Calculated properties

Task: estimate the r2SCAN+rVV10 result for a Ti₆Ge₅ (011)/CsH (111) stack.
Answer: minimum atom–atom distance between film and substrate 1.89 Å and interfacial dipole 2.32 eV

Task: estimate the r2SCAN+rVV10 result for a rhombohedral LaAlO₃ (01-12)/TiO₂ (112) (I4₁/amd) stack.
Answer: minimum atom–atom distance between film and substrate 1.81 Å

Q: What does r2SCAN+rVV10 give for a ThTe (100)/BaZrO₃ (100) stack?
A: The minimum atom–atom distance between film and substrate is 2.19 Å and the interfacial dipole is 1.55 eV.

Task: estimate the r2SCAN+rVV10 result for P63/mmc Mg(10-10) on I41/amd TiO2(101).
Answer: minimum atom–atom distance between film and substrate 1.94 Å and interfacial dipole -1.30 eV

Q: What does r2SCAN+rVV10 give for an AlB2-type YSi₂ (11-20)/SrMoO₄ (112) stack?
A: The minimum atom–atom distance between film and substrate is 2.38 Å and the interfacial dipole is 0.18 eV.

Q: What does r2SCAN+rVV10 give for a TaO₂ (100)/IrF₃ (0001) stack?
A: The minimum atom–atom distance between film and substrate is 2.02 Å and the interfacial dipole is -1.81 eV.

Task: estimate the r2SCAN+rVV10 result for an YPd₃ (110)/CaMg₂N₂ (10-11) stack.
Answer: minimum atom–atom distance between film and substrate 2.16 Å and interfacial dipole 2.00 eV

Task: estimate the r2SCAN+rVV10 result for a NbSi₂ (0001)/AsS₂ (100) stack.
Answer: minimum atom–atom distance between film and substrate 2.19 Å and interfacial dipole -0.58 eV

Q: What does r2SCAN+rVV10 give for a Hf (0001)/hexagonal MoTe₂ (0001) stack?
A: The minimum atom–atom distance between film and substrate is 2.92 Å and the interfacial dipole is 0.31 eV.

Q: What does r2SCAN+rVV10 give for Pca21 ZrO2(100) on P41212 SiO2(001)?
A: The minimum atom–atom distance between film and substrate is 1.62 Å and the interfacial dipole is -0.58 eV.

Q: What does r2SCAN+rVV10 give for a V₂C (010)/B (10-11) stack?
A: The minimum atom–atom distance between film and substrate is 1.54 Å and the interfacial dipole is -1.33 eV.

Task: estimate the r2SCAN+rVV10 result for a Hf₂S (10-10)/SrGd₂O₄ (100) stack.
Answer: minimum atom–atom distance between film and substrate 2.05 Å and interfacial dipole 2.98 eV

Task: estimate the r2SCAN+rVV10 result for a TbZn (100)/SiO₂ (001) (P4₁2₁2) stack.
Answer: minimum atom–atom distance between film and substrate 2.17 Å and interfacial dipole -2.51 eV

Q: What does r2SCAN+rVV10 give for a SiTe₂ (01-11)/cubic SrZrO₃ (100) stack?
A: The minimum atom–atom distance between film and substrate is 1.98 Å and the interfacial dipole is 1.09 eV.

Task: estimate the r2SCAN+rVV10 result for P-62m TaN(10-10) on C2/m Sc2Si2O7(110).
Answer: minimum atom–atom distance between film and substrate 2.00 Å and interfacial dipole 0.10 eV

Task: estimate the r2SCAN+rVV10 result for P63/mmc V2AlC(0001) on Fm-3m HgF2(111).
Answer: minimum atom–atom distance between film and substrate 2.06 Å and interfacial dipole -1.30 eV